Calculated properties

compound	case	functional	remark	result
amorphous Ta2O5 with 4.7 OH groups/nm²	O atom (in C8H20N2OTa; bonded to H and Ta) of the adsorbed product of the step O-Ta(NtBu)(NEt2)2* + H2O → O-Ta(NtBu)(NEt2)(OH)* + HNEt2 (earlier: Ta(NtBu)(NEt2)3 binds at O-H and loses NEt2 as HNEt2), coverage 0.79 per nm²	r²SCAN+rVV10	one small patch, and a learned potential made the glass; the surface is metastable, as it has a lower form; the product may have lower forms	O–H bond length 0.96 Å; O–Ta bond length 1.91 Å; vertical offset Δz from the highest non-H atom of the pre-adsorption surface 2.6 Å
bare GaAs(110)	O atom (bonded to H and C, and to Ga of the surface) of intact adsorbed iPrOH, coverage 0.74 per nm²	r²SCAN+rVV10	-	O–H bond length 0.98 Å; O–C bond length 1.47 Å; O–Ga bond length to the surface 2.06 Å; vertical offset Δz from the highest non-H atom of the pre-adsorption surface 1.0 Å
α-quartz SiO2(0001) with 9.7 geminal silanols per nm²	surface O atom (bonded to H and Si, and to Ga of the adsorbate; donating an H bond to O; 0.1 Å below the adsorbate-free surface's top heavy atom) beside intact adsorbed GaCl3, coverage 0.70 per nm²	r²SCAN+rVV10	-	O–H bond length 1.02 Å; O–Si bond length 1.66 Å; O–Ga bond length to the adsorbate 1.99 Å; length of the hydrogen bond donated to oxygen, measured between H and the acceptor 1.56 Å
hexagonal La2O3(0001) hydroxylated to 10.0 OH groups/nm²	surface O atom (bonded to H and 2 La, and to Zr of the adsorbate; donating an H bond to O; 0.1 Å below the adsorbate-free surface's top heavy atom) beside the adsorbed product of the step O-H* + O-Zr(C5H5)(NMe2)2* → (O)2Zr(C5H5)(NMe2)* + HNMe2 (earlier: ZrCp(NMe2)3 binds at O-H and loses NMe2 as HNMe2), coverage 0.83 per nm²	r²SCAN+rVV10	one of several forms of this termination; the surface is metastable, as it has a lower form; the product may have lower forms	O–H bond length 0.96 Å; minimum bond distance r_min(O–La) 2.51 Å; d_max(O–La) 2.53 Å; O–Zr bond length to the adsorbate 2.25 Å; length of the hydrogen bond donated to oxygen, measured between H and the acceptor 2.15 Å
hydroxylated monoclinic HfO2 (-111) facet with 2.3 terminal OH and 2.3 μ-OH groups per nm²	surface O atom (bonded to H and 2 Hf, and to W of the adsorbate; donating an H bond to O; 0.5 Å below the adsorbate-free surface's top heavy atom) beside the adsorbed product of the step W(CO)6 → W(CO)5* + CO, coverage 0.76 per nm²	r²SCAN+rVV10	the product may have lower forms	O–H bond length 1.02 Å; minimum bond distance r_min(O–Hf) 2.25 Å; d_max(O–Hf) 2.27 Å; O–W bond length to the adsorbate 2.32 Å; length of the hydrogen bond donated to oxygen, measured between H and the acceptor 1.58 Å
hydroxylated α-Al2O3(0001), with 15.3 bridging OH per nm²	surface O atom (bonded to H and 2 Al, and to Si of the adsorbate; level with the adsorbate-free surface's top heavy atom) beside the adsorbed product of the step O-H* + O-SiCl3* → (O)2SiCl2* + HCl (earlier: SiCl4 binds at O-H and loses Cl as HCl), coverage 0.73 per nm²	r²SCAN+rVV10	the product may have lower forms	O–H bond length 0.97 Å; minimum bond distance r_min(O–Al) 1.91 Å; d_max(O–Al) 2.05 Å; O–Si bond length to the adsorbate 2.02 Å
amorphous InGaZnO4 with 6.9 OH groups/nm²	surface O atom (bonded to H, Ga and In, and to Ga of the adsorbate; donating an H bond to O; 2.0 Å below the adsorbate-free surface's top heavy atom) beside the adsorbed product of the step O-H* + O-GaMe2* → (O)2GaMe* + CH4 (earlier: GaMe3 binds at O-H and loses Me as CH4), coverage 0.86 per nm²	r²SCAN+rVV10	one small patch, and a learned potential made the glass; the surface is metastable, as it has a lower form; the product may have lower forms	O–H bond length 0.99 Å; O–Ga bond length 2.28 Å; O–In bond length 2.31 Å; O–Ga bond length to the adsorbate 1.95 Å; length of the hydrogen bond donated to oxygen, measured between H and the acceptor 1.72 Å
bare, unpassivated (101) surface of the anatase polymorph of TiO2	O atom (bonded to H and C, and to Ti of the surface; donating an H bond to O) of intact adsorbed iPrOH, coverage 0.86 per nm²	r²SCAN+rVV10	-	O–H bond length 0.97 Å; O–C bond length 1.46 Å; O–Ti bond length to the surface 2.20 Å; length of the hydrogen bond donated to oxygen, measured between H and the acceptor 2.30 Å; vertical offset Δz from the highest non-H atom of the pre-adsorption surface 1.2 Å